Computed values

When tetragonal Ag2SrGe2 in I4/mmm is calculated with optB88-vdW, the E_f is -0.32 eV atom⁻¹.